First-principles data

Calculations on an ordered monolayer of the phosphonic acid C12H24F3O3P (R-PO(OH)2 → RPO3H* + ½ H2, R = 12,12,12-trifluorododecyl) on clean Cu(111) (3.04 molecules/nm², 1 per cell) with BEEF-vdW on rev-vdW-DF2 geometries (remark: not checked against measurements) yield a per-molecule reaction energy ΔE$_{r}$ (from the uncoated surface and gaseous reactant, ΔE$_{r}$ < 0 favorable) of -1.63 eV and a surface work function prior to functionalisation of 5.00 eV.
Calculations on an ordered monolayer of the silanetriol C4H12O3Si (O-H* + R-Si(OH)3 → O-Si(OH)2R* + H2O, R = butyl) on α-Al$_{2}$O$_{3}$(0001) hydroxylated to 15.3 bridge-bonded OH per nm² (3.41 molecules/nm², 2 per cell) with rev-vdW-DF2 (remark: not checked against measurements; the silanes aren't cross-linked) yield a per-molecule reaction energy ΔE$_{r}$ (from the uncoated surface and gaseous reactant, ΔE$_{r}$ < 0 favorable) of -0.75 eV and an areal reaction energy ΔE/A (uncoated surface and gas as reference, ΔE < 0 favorable) of -2.5 eV/nm².
Calculations on an ordered monolayer of the phosphonic acid C12H11O3P (R-PO(OH)2 → RPO3H* + H*, R = biphenyl-4-yl, H* on a surface anion) on bare (101)-oriented anatase TiO$_{2}$ substrate (5.17 molecules/nm², 2 per cell) with optB88-vdW on rev-vdW-DF2 geometries (remark: not checked against measurements; not every molecule is bonded to the surface; protons moved, so the layer isn't quite the equation's product) yield a per-molecule reaction energy ΔE$_{r}$ (from the uncoated surface and gaseous reactant, ΔE$_{r}$ < 0 favorable) of -2.35 eV.
With rev-vdW-DF2, we obtain for an ordered monolayer of the thiol C12H23F3S (R-SH → RS* + ½ H2, R = 12,12,12-trifluorododecyl) on clean W(110) (4.04 molecules/nm², 2 per cell) (remark: not checked against measurements) a per-molecule reaction energy ΔE$_{r}$ (from the uncoated surface and gaseous reactant, ΔE$_{r}$ < 0 favorable) of -3.38 eV, an areal reaction energy ΔE/A (uncoated surface and gas as reference, ΔE < 0 favorable) of -13.7 eV/nm² and a surface work function prior to functionalisation of 5.07 eV.
With optB88-vdW on rev-vdW-DF2 geometries, we obtain for an ordered monolayer of the alcohol C18H38O (R-OH → RO* + H*, R = octadecyl, H* on a surface anion) on bare monoclinic HfO2(-111) (4.58 molecules per nm², 2 per cell) (remark: not checked against measurements; protons moved, so the layer isn't quite the equation's product) a per-molecule reaction energy ΔE$_{r}$ (from the uncoated surface and gaseous reactant, ΔE$_{r}$ < 0 favorable) of -3.46 eV.
With rev-vdW-DF2, we obtain for an ordered monolayer of the thiol C8H18S (R-SH → RS* + H*, R = octyl, H* on a surface anion) on bare Cu2O(111) (3.23 molecules per nm², 1 per cell) (remark: not checked against measurements; a non-stoichiometric surface may be more stable; includes a rearrangement of the surface) a per-molecule reaction energy ΔE$_{r}$ (from the uncoated surface and gaseous reactant, ΔE$_{r}$ < 0 favorable) of -2.28 eV and an areal reaction energy ΔE/A (uncoated surface and gas as reference, ΔE < 0 favorable) of -7.4 eV/nm².
With BEEF-vdW on rev-vdW-DF2 geometries, we obtain for an ordered monolayer of the thiol C11H24S (R-SH → RS* + ½ H2, R = undecyl) on clean Mo(110) (3.58 molecules/nm², 1 per cell) (remark: not checked against measurements) a per-molecule reaction energy ΔE$_{r}$ (from the uncoated surface and gaseous reactant, ΔE$_{r}$ < 0 favorable) of -2.95 eV and a surface work function prior to functionalisation of 4.79 eV.
With optB88-vdW on rev-vdW-DF2 geometries, we obtain for an ordered monolayer of the phosphonic acid C18H39O3P (R-PO(OH)2 → RPO3* + H2, R = octadecyl) on bare TiN(100) (3.74 molecules per nm², 1 per cell) (remark: not checked against measurements) a per-molecule reaction energy ΔE$_{r}$ (from the uncoated surface and gaseous reactant, ΔE$_{r}$ < 0 favorable) of -4.99 eV.